[r²SCAN+rVV10] HfCdN2 (P3m1, #156): hole mass (harmonic mean over directions) = 0.389 m_e
[r²SCAN+D3(BJ)] Zn2HgCdS4 (I-4, #82): hole mass (harmonic mean over directions) = 0.390 m_e
[r2SCAN] CuRbS (I4/mmm, #139): hole mass (harmonic mean over directions) = 1.593 m_e
[PBEsol] Cu2Rb3I5 (Immm, #71): hole mass (harmonic mean over directions) = 0.868 m_e, highest zone-centre vibration of the computed cell = 171.8 cm⁻¹